crystal & symmetry & theory & result \\
\hline
CuNaGe & #139 & phonons alone in r2SCAN, at 300 K & electron λ_mfp (300 K, r2SCAN, any SOC correction applied) 17.4 nm; r2SCAN electron-phonon resistivity at 300 K, SOC-corrected where applicable 13.20 micro-ohm cm \\
CuPt7 & #225 & the Boltzmann equation for a metal (on r2SCAN's electron-phonon coupling, with PBEsol's spin-orbit correction) & electron λ_mfp (300 K, r2SCAN, any SOC correction applied) 5.3 nm; r2SCAN electron-phonon resistivity at 300 K, SOC-corrected where applicable 14.22 micro-ohm cm; line resistivity at 8 nm linewidth and 300 K (square cross-section, r2SCAN with any spin-orbit coupling correction) 22.4 micro-ohm cm; Drude relaxation time at 300 K (r2SCAN, with any spin-orbit correction) 9.2 fs; maximum-to-minimum directional resistivity ratio from r2SCAN with any spin-orbit coupling correction 1.00; lowest principal value of ρ_e-ph at 300 K from r2SCAN with any correction for spin-orbit interaction 14.22 micro-ohm cm \\
ThY3As4 & #65 & the Boltzmann equation for a metal (on r2SCAN's electron-phonon coupling, with PBEsol's spin-orbit correction) & electron λ_mfp (300 K, r2SCAN, any SOC correction applied) 15.6 nm; r2SCAN electron-phonon resistivity at 300 K, SOC-corrected where applicable 17.77 micro-ohm cm; line resistivity at 8 nm linewidth and 300 K (square cross-section, r2SCAN with any spin-orbit coupling correction) 38.2 micro-ohm cm; Drude scattering time τ at 300 K 19.9 fs; maximum-to-minimum directional resistivity ratio from r2SCAN with any spin-orbit coupling correction 1.06; lowest principal value of ρ_e-ph at 300 K from r2SCAN with any correction for spin-orbit interaction 17.15 micro-ohm cm \\
La2Si3 & #44 & phonons alone in r2SCAN, at 300 K & electron λ_mfp (300 K, r2SCAN, any SOC correction applied) 5.9 nm; ρ_ph(300 K) 93.86 micro-ohm cm \\
Cu2Sb & P4/nmm & the Boltzmann equation for a metal (on r2SCAN's electron-phonon coupling, with PBEsol's spin-orbit correction) & electron λ_mfp (300 K, r2SCAN, any SOC correction applied) 12.5 nm; r2SCAN electron-phonon resistivity at 300 K, SOC-corrected where applicable 9.95 micro-ohm cm; line resistivity at 8 nm linewidth and 300 K (square cross-section, r2SCAN with any spin-orbit coupling correction) 22.4 micro-ohm cm; Drude relaxation time at 300 K (r2SCAN, with any spin-orbit correction) 12.1 fs; maximum-to-minimum directional resistivity ratio 1.33; intrinsic (phonon-limited) resistivity along the easy transport direction at 300 K 9.14 micro-ohm cm \\
rock-salt dysprosium phosphide & - & phonons alone in r2SCAN, at 300 K & electron λ_mfp (300 K, r2SCAN, any SOC correction applied) 28.2 nm; r2SCAN electron-phonon resistivity at 300 K, SOC-corrected where applicable 30.01 micro-ohm cm \\
Zn12Sc & #139 & phonons alone in r2SCAN, at 300 K & electron λ_mfp (300 K, r2SCAN, any SOC correction applied) 15.4 nm; ρ_ph(300 K) 10.58 micro-ohm cm \\
Ti2ScN3 & #71 & phonons alone in r2SCAN, at 300 K & electron λ_mfp (300 K, r2SCAN, any SOC correction applied) 4.9 nm; r2SCAN electron-phonon resistivity at 300 K, SOC-corrected where applicable 19.17 micro-ohm cm \\
Ga3Zr3C & #227 & phonons alone in r2SCAN, at 300 K & electron λ_mfp (300 K, r2SCAN, any SOC correction applied) 2.2 nm; r2SCAN electron-phonon resistivity at 300 K, SOC-corrected where applicable 127.78 micro-ohm cm \\
In3Nb12Ta & #47 & the Boltzmann equation for a metal (on r2SCAN's electron-phonon coupling, with PBEsol's spin-orbit correction) & electron λ_mfp (300 K, r2SCAN, any SOC correction applied) 1.0 nm; ρ_ph(300 K) 191.70 micro-ohm cm; line resistivity at 8 nm linewidth and 300 K (square cross-section, r2SCAN with any spin-orbit coupling correction) 194.4 micro-ohm cm; Drude relaxation time at 300 K (r2SCAN, with any spin-orbit correction) 3.4 fs; maximum-to-minimum directional resistivity ratio from r2SCAN with any spin-orbit coupling correction 1.18; lowest principal value of ρ_e-ph at 300 K from r2SCAN with any correction for spin-orbit interaction 179.86 micro-ohm cm \\
Pd6La2Sb & #12 & the Boltzmann equation for a metal (on r2SCAN's electron-phonon coupling, with PBEsol's spin-orbit correction) & electron λ_mfp (300 K, r2SCAN, any SOC correction applied) 3.1 nm; ρ_ph(300 K) 84.77 micro-ohm cm; line resistivity at 8 nm linewidth and 300 K (square cross-section, r2SCAN with any spin-orbit coupling correction) 94.9 micro-ohm cm; Drude relaxation time at 300 K (r2SCAN, with any spin-orbit correction) 6.7 fs; maximum-to-minimum directional resistivity ratio from r2SCAN with any spin-orbit coupling correction 1.55; lowest principal value of ρ_e-ph at 300 K from r2SCAN with any correction for spin-orbit interaction 68.44 micro-ohm cm \\
V2TiC2 & #71 & phonons alone in r2SCAN, at 300 K & electron λ_mfp (300 K, r2SCAN, any SOC correction applied) 9.8 nm; ρ_ph(300 K) 17.01 micro-ohm cm \\